H diffusion along the coincidence-site-lattice interface between Cu(111) and O-terminated α-quartz SiO₂(0001), commensurate 4:1 interface supercell, rotated 0°, SiO₂ strained 2.8%/2.8%
functional: RPBE
remark: the same calculation in r2SCAN missed its lab check; an idealized interface
segregation energy from its most stable site in bulk Cu (negative if bound): -1.05 eV

amorphous In-Zn oxide (In:Zn = 1:3), Zn atom (bonded to 4 O; 3.94 Å from the defect) at interstitial H (charge -1; as H on metal; nearest metals Zn at 1.6 Å, Zn at 1.9 Å, In at 2.2 Å, Zn at 3.0 Å and Zn at 3.1 Å)
functional: HSE06 on r2SCAN geometries
remark: such values missed their lab check; a learned potential made the glass; usually not the lowest form at this charge
quadrupole coupling C_Q of ⁶⁷Zn: -17.3 MHz

4H-SiC [P63mc], B on C's site next to Mg on Si's site, on the hexagonal site of Si and the quasi-cubic site of C, net spin 2 μB at charge +1 and 1 μB at charge 0, in a metastable form at charge +1
functional: DD-r2SCAN
remark: one charge is never the lowest (negative U); such values missed their lab check
vertical emission energy if radiative (electron capture at charge +1): 2.76 eV
vertical photoionization energy (electron release from charge 0): 3.39 eV
vertical emission energy if radiative (hole capture at charge 0): 0.11 eV
vertical photoionization energy (hole release from charge +1): 0.74 eV

SrF₂ (111), reaction Sr(CF3COO)* + F* → Sr vacancy + SrF(CF3COO)(g) at a top Sr atom (originally bonded to 7 F), in-plane supercell area: 1.29 nm2
functional: ωB97M-V//r2SCAN+rVV10
remark: not checked against measurements
desorption energy of the etch product: 6.41 eV

clean GaAs(110), surface Ga atom (bonded to 3 As, and to O of the adsorbate; 0.5 Å below the adsorbate-free surface's top heavy atom) beside intact adsorbed H2O2, adsorbed at a surface density of 0.74 × 10¹⁴ per cm²
functional: PBEsol ΔSCF on r2SCAN+rVV10 geometries
remark: its lab check passed, but had no case like this; its calibration, in a metal, may not carry over; at best metastable, as a reacted form is lower
core-level Ga 2p3/2 binding energy (from the vacuum level of the adsorbate-free surface, calibrated to one measured line): 1121.84 eV

amorphous multicomponent oxide with In, Ga and Zn cations in a mole ratio of 3:2:1, O atom (bonded to 3 In and 1 Ga; 2.60 Å from the defect) at an O vacancy (charge +2; the missing O was bonded to 4 In; nearest metals In at 2.2 Å, In at 2.4 Å, In at 2.5 Å, In at 2.5 Å and In at 3.0 Å)
functional: r²SCAN
remark: such values missed their lab check; a learned potential made the glass
quadrupole coupling C_Q of ¹⁷O: 3.47 MHz
field-gradient asymmetry η: 0.19

Si₂Ti [Cmcm], C bound to the Si vacancy, C in V_Si at the lowest-energy Si site, CN = 2 Si + 2 Ti, vacancy formation cost included, relative to diamond C and elemental Si
functional: PBEsol on rescaled r2SCAN geometries
remark: not checked against measurements
solution energy (without zero-point energy): 2.24 eV

amorphous In-Ga-Zn oxide (In:Ga:Zn = 3:1:1), O atom (bonded to 4 In; 2.68 Å from the defect) at an O vacancy with one H 3.9 Å away (charge +1; as H on metal; the missing O was bonded to 1 In and 3 Zn; the metals nearest to the vacant site are Zn at 2.0 Å, Zn at 2.1 Å, Zn at 2.4 Å, In at 2.5 Å and In at 3.0 Å)
functional: HSE06 on r2SCAN geometries
remark: such values missed their lab check; a learned potential made the glass
quadrupole coupling C_Q of ¹⁷O: -2.35 MHz

antipolar orthorhombic (Pbca) HfO2 with Al on 6.25% of the cation sites and Nb on 6.25% of the cation sites, clamped to the polar phase's (001) plane at +2% biaxial strain, in its own lowest orientation, one quasi-random Hf28Al2Nb2O64 cell
functional: r²SCAN
remark: not checked against measurements
shortest edge of the pseudocubic cell: 4.896 Å
middle edge of the pseudocubic cell: 5.091 Å
longest edge of the pseudocubic cell: 5.362 Å

MgF₂ (110), reaction Mg(CH3COO)* + F* + CH3COOH(g) → Mg(CH3COO)2* + HF(g) at a top Mg atom (originally bonded to 5 F), in-plane supercell area: 1.58 nm2
functional: RPBE//r2SCAN+rVV10
remark: not checked against measurements; a state may be metastable
reaction energy of the ligand's uptake: 0.94 eV

wurtzite AlN [P63mc], interstitial N, net spin 1 μB at charge 0 and 0 μB at charge -1
functional: HSE06 + one-dimensional multiphonon theory
remark: other routes probably dominate; such values missed their lab check badly, and real capture can be far faster
direct multiphonon capture cross-section at 300 K (hole capture at charge -1): 9.7e-20 cm²
direct multiphonon capture cross-section at 150 K (hole capture at charge -1): 1.2e-19 cm²
direct multiphonon capture cross-section at 450 K (hole capture at charge -1): 1.4e-19 cm²
direct multiphonon capture coefficient at 300 K (hole capture at charge -1): 9e-13 cm³/s
activation energy of the capture cross-section near 300 K (hole capture at charge -1): 0.01 eV

α-cristobalite SiO₂(101) surface with 4.9 single silanol groups per nm², band of the rock of CH3 bonded to Si (mixed with the antisymmetric Si-C stretch of CH3 bonded to Si; the 2nd highest in wavenumber of 3 such; 2 modes per cell) at the reacting site before the step O-SiMe3* + MoO2Cl2 → O-MoO2Cl* + SiMe3Cl (earlier: SiMe3(NMe2) binds at O-H and loses NMe2 as HNMe2), slab model with a cell area of 1.6 nm²
functional: r2SCAN+rVV10
share of the named motion in the band: 58 %